Computed values

| formula | space group | case | observed | theory | remark | result |
|---|---|---|---|---|---|---|
| cubic CuMoZr<sub>2</sub> | Fm-3m | - | - | AM05 | - | density of states within about 0.4 eV of the Fermi level 0.737 states/eV per atom |
| tetragonal CoRh<sub>8</sub> | I4/mmm | - | - | PBEsol | not the ground state; doubtful | magnetic moment 0.12 μB/atom |
| CuMoO4-III | P-1 | - | - | LC-ωPBE | not the ground state | calculated widest gap near the Fermi level 7.514 eV; calculated gap between filled and empty levels 7.514 eV; largest spin moment on one atom 0.772 μB |
| monoclinic AgGeP<sub>3</sub>Si(010) surface | Cm | d<sub>slab</sub> = 3.8 Å | - | r2SCAN+SOC | doubtful: it includes the strain energy of another functional's geometry | surface energy 0.60 J/m2 |
| Co2Al5 | P63/mmc | - | formation enthalpy = -70 kcal/mol (hexagonal) | LAK | doubtful: it includes the strain energy of another functional's geometry | formation energy -0.32 eV/atom |
| MoV<sub>6</sub> | - | film, in (100) orientation,, ~9 Å slab cut parallel to the {332} planes of the cubic parent structure | - | HSE06 | - | work function 3.95 eV |
| In<sub>2</sub>S<sub>3</sub> | - | isolated sheet | - | r2SCAN+D4 | - | ionization potential 7.08 eV |
| Ge3As2P | C2/m | - | - | vdW-DF2 | - | hole mass (harmonic mean over directions) 0.274 m_e |